Computed values

Task: estimate the rev-vdW-DF2 result for the (100) surface of yttrium cobalt ruthenium germanide YCoRuGe2 (space group I-4m2) (film thickness 10.1 Å).
Answer: density of states N(E) averaged over approximately EF ± 0.2 eV 0.750 states/eV per atom